Simulation summary

r2SCAN meta-GGA predicts that InAuCa (P63/mmc, #194) has a V_zz(Ca) of 0.03 ×10²¹ V/m², a V_zz(In) of 27.3 ×10²¹ V/m², a quadrupole asymmetry parameter for indium of 0.00, an In quadrupolar coupling constant C_Q (absolute value) of 510 MHz and a maximum indium nuclear quadrupole resonance (NQR) frequency of 85.0 MHz. r2SCAN+rVV10 gives ReK2S4 (P21/m, #11) a V_zz(Re) of -5.08 ×10²¹ V/m², a quadrupole asymmetry parameter for rhenium of 0.64, a Re quadrupolar coupling constant C_Q (absolute value) of 238 MHz and a maximum rhenium nuclear quadrupole resonance (NQR) frequency of 66.9 MHz. r2SCAN meta-GGA predicts that wolframite-type ScTaO4 (P2/c) has a V_zz(Sc) of 1.94 ×10²¹ V/m², a quadrupole asymmetry parameter for scandium of 0.66, a Sc quadrupolar coupling constant C_Q (absolute value) of 10.3 MHz, a maximum scandium nuclear quadrupole resonance (NQR) frequency of 2.11 MHz, a V_zz(Ta) of 13.7 ×10²¹ V/m² and a quadrupole asymmetry parameter for tantalum of 0.52. r2SCAN meta-GGA gives AgCu2Ca2 (C2/c, #15) a V_zz(Ca) of 1.53 ×10²¹ V/m², a quadrupole asymmetry parameter for calcium of 0.52, a Ca quadrupolar coupling constant C_Q (absolute value) of 1.51 MHz, a maximum calcium nuclear quadrupole resonance (NQR) frequency of 0.314 MHz, a V_zz(Cu) of 5.09 ×10²¹ V/m² and a quadrupole asymmetry parameter for copper of 0.53.